Computed values

r2SCAN+rVV10 gives the etch step (*O)3Si(OH) + HF(g) + NH3(g) → (*O)3SiF + H2O(g) + NH3(g) (HF replacing OH, with NH3 as the proton's relay) on amorphous SiO2 with 1.4 free OH per nm² (at the Si that starts bonded to O at 1.62, O at 1.64, O at 1.64 and O at 1.66 Å, whose 1.62 Å bond breaks, 1.45 nm² cell) (remark: not checked against measurements; one patch of a glass that a learned potential made; one site of one small amorphous model; the surface is metastable, as it has a lower form) an E_coads (both molecules before reaction, negative when bound) of -2.17 eV.

RPBE//r2SCAN+rVV10 predicts that the etch step (*Si)(*SiH)Si(OH)2 + H2O(g) + NH3(g) → (*SiH)Si(OH)3 + *SiH + NH3(g) (H2O breaking the Si-Si back bond, with NH3 as the proton's relay; once the site has reacted with 1 H2O) on Si(110), with one H on each top Si atom (1.25 nm² cell) (remark: not checked against measurements) has an E_coads (both molecules before reaction, negative when bound) of -0.44 eV, an E(separated products) − E(separated reactants) of -1.47 eV, a rxn energy (sep. reactants → sep. products, best site found) of -1.52 eV, a reaction energy before product desorption (relative to isolated reactants) of -1.18 eV and a desorption energy E_des of the volatile product of -0.29 eV.